Simulation summary

| Formula | Space group | Functional | Energy of mixing from ZnS and CdS in the P63mc structure [meV/atom] |
|---|---|---|---|
| Zn5Cd3S8 | Cm | Stillinger-Weber (force field) | 15.84 |